Q: What does DFT-LDA give for tetragonal Ba$_2$TiRuO$_6$ (space group P4/mmm, no. 123)?
A: The D(E) averaged from about 0.4 eV below to about 0.4 eV above E$_F$ is 0.388 states/eV per atom, the spin polarization around the Fermi energy is 0.74 % and the maximum site-projected spin moment is 0.086 Bohr magnetons.

Task: estimate the r2SCAN meta-GGA result for tetragonal ordered Al$_{0.5}$Ga$_{0.5}$N (space group P-4m2, no. 115) (superlattice period 3 + 3).
Answer: m$_h$* (harmonic average over directions) 0.651 m_0

Q: What does DFT (PBEsol) give for monoclinic BaCaZrNbO$_6$ (space group Cm, no. 8) (superlattice period 1 + 1)?
A: The computed band gap E$_g$ is 0.0 eV.

Task: estimate the DFT-LDA result for a two-dimensional (2D) nanosheet of TaS$_2$ (two monolayers stacked with a 180° twist, sulfur above tantalum).
Answer: vacuum work function 6.2 eV

Q: What does DFT (PBE) give for Al2AsP (space group P3m1) (2 + 2 superlattice)?
A: The volume per atom is 22 Å³ per atom.

Q: What does PET-OMat-S (machine-learned potential) give for trigonal CoNiCu (space group P3m1, no. 156)?
A: The volume per atom is 11 Å³ per atom.

Q: What does HSE06@PBE give for a two-dimensional (2D) nanosheet of WSSe (remark: doubtful)?
A: The CBM depth below vacuum is 2.9 eV.

Task: estimate the PBE+D3(BJ) result for a two-dimensional (2D) nanosheet of SnS$_2$ (untwisted bilayer, S over a subsurface S site of the other layer).
Answer: CBM depth below vacuum 5.2 eV

Q: What does WC give for a two-dimensional (2D) nanosheet of VTe$_2$ (180°-twisted bilayer, Te-on-Te stacking)?
A: The net spin moment is 0.3 Bohr magnetons per atom.

Q: What does r²SCAN+rVV10 give for rhombohedral Y$_2$ScInN$_4$ (space group R-3m, no. 166) (superlattice period 2 + 2)?
A: The computed band gap E$_g$ is 0.9 eV.

Task: estimate the DFT-LDA result for a two-dimensional (2D) nanosheet of NbNBr.
Answer: D(E) averaged from about 0.2 eV below to about 0.2 eV above E$_F$ 1.320 states/eV per atom

Task: estimate the r2SCAN meta-GGA result for Al2Ga2SbAs3 (space group P3m1) (2 + 2 superlattice) (remark: doubtful).
Answer: computed band gap E$_g$ 0.2 eV

Task: estimate the DFT (PBEsol) result for tetragonal NiVPt (space group P4/mmm, no. 123) (superlattice period 2 + 2).
Answer: volume per atom 15 Å³ per atom

Q: What does optB88-vdW give for a sheet of TiSe2 (remark: doubtful)?
A: The vacuum work function is 5.6 eV.

Task: estimate the MACE-MPA-0 (machine-learned potential) result for NbSiCSn (space group Pmn21) (remark: doubtful: it relaxed to a cell whose proportions differ from the given one's by over 8%).
Answer: bulk modulus B$_0$ 137 GPa

Task: estimate the HSE06 hybrid DFT result for a sheet of CdCl2.
Answer: CBM depth below vacuum 3.6 eV